DFT (PBEsol) predicts that Y6FeBi2 (P-62m) has a net magnetization of 0.05 μB/atom.

r²SCAN+D3(BJ) gives C6H6INO (P21) (remark: doubtful) an electron band mass of 4.97 m_0.

DFT (PBEsol) gives TiGeO4 (I-4m2) an absorption edge at α = 10 μm⁻¹ of 3.092 eV, a reflectivity R(λ = 589 nm) of 18.72 %, a n(589 nm) of 2.525, an Im(ñ) at 589 nm of 0.000, a n(193 nm) of 2.719 and an Im(ñ) at 193 nm of 0.831.

SCAN gives Mg3HgTeSe3 (Imm2) (remark: doubtful: it includes the strain energy of another functional's geometry) a total energy with respect to the R3m-ordered phase of 3.673 meV per atom.

r2SCAN meta-GGA gives Sb2InSn (P4/mmm) (-3% biaxial strain in the (001) plane, other dimensions held) a mean in-plane stress (negative in compression) of -5.716 GPa.

DFT (PBEsol) gives Zn6S5Te (C2) an E_f of -0.73 eV/atom.

r2SCAN meta-GGA predicts that vanadium phosphide (VP) (I41md) has an isotropic shear modulus μ (Hill approximation) of 119.2 GPa, a VRH Young's modulus of 294.8 GPa, a C11 of 330.2 GPa, a C12 of 160.8 GPa, a C13 of 112.7 GPa and a C33 of 266.1 GPa.

Measurements on Pt2Si (I4/mmm) find a formation enthalpy of -213 kJ/mol (298 K). PET-OMat-S (machine-learned potential) predicts that diplatinum silicide (Pt2Si) (P63/mmc) has an E_f of -0.47 eV/atom.

HSE06 hybrid DFT predicts that V3MoN2 (P3m1) has an average DOS within approximately ±0.2 eV of the Fermi level of 0.452 states/eV per atom.

PET-OMat-S (machine-learned potential) predicts that Mg3ZnIn2P2N8 (P1) has a bulk elastic modulus of 142 GPa.

PBEsol+D3(BJ) predicts that C18H10S4 (P-1) (pressurized to 6 GPa) has a calculated bandgap of 0.53 eV.

DFT-LDA predicts that Sr2ScAuO6 (Fm-3m) (pressurized to 3 GPa) (remark: doubtful) has a harmonic average of the effective mass of holes over crystal directions of 2.224 m_0.